dried a-SiO2 with strained, exposed Si sites and 1.4 free OH/nm², reaction Ge2H6 → Ge2H5* + H* (with the H going to the surface's O, opening one of the surface's Si-O bonds), lateral cell area: 1.45 nm² by ωB97M-V//r²SCAN+rVV10 (remark: r2SCAN+rVV10 missed its lab check on barriers; one patch of a glass that a learned potential made; the slab has a lower form) => surface reaction barrier starting from the adsorbed state 1.63 eV, TS energy relative to separated reactants 1.04 eV
mono-Cl-terminated Si(100)-(2×1) (one Cl bonded to each dimer atom), etch step (*Ge)2SiCl2 → the surface without it + SiCl2(g) (SiCl2 leaving; once the site has reacted with 1 Cl2; Ge in place of two of the site's Si neighbours), lateral cell area of 1.18 nm² by HSE06-D3(BJ)//r²SCAN+rVV10 (remark: r2SCAN+rVV10 missed its lab check on barriers; a lower path may exist; includes the strain of a crowded layer) => energy barrier 1.17 eV, activation energy of the reverse reaction, measured from the adsorbed products 0.14 eV, E_a,overall (largest rise from any state to a later one, incl. desorption) 1.46 eV